PBEsol gives AlInO3 [R-3c, rhombohedral] an elastic stiffness constant C13 of 94.02 GPa, an elastic stiffness constant C33 of 302.0 GPa, an elastic stiffness constant C44 of 91.85 GPa, a VRH Poisson's ratio of 0.332, a polycrystalline P-wave velocity of 6.808 km s⁻¹ and a v_t (polycrystal) of 3.413 km s⁻¹.

SevenNet-l3i5 (machine-learned potential) gives Al2MoTi [Amm2, orthorhombic] an atomic volume of 15.7 Å³ per atom.